Simulation summary

| Crystal | Symmetry | System | Method | Remark | Log10 of the vacancies per host atom needed to trap half of the C (100 °C) | Log10 of the vacancies per host atom needed to trap half of the C (400 °C) | Log10 of the vacancies per host atom needed to trap half of the C (800 °C) |
|---|---|---|---|---|---|---|---|
| NiSi | Pnma | carbon trapped by the silicon vacancy | r²SCAN+rVV10 on rescaled r²SCAN geometries | not checked against measurements | -22.7 | -12.8 | -8.2 |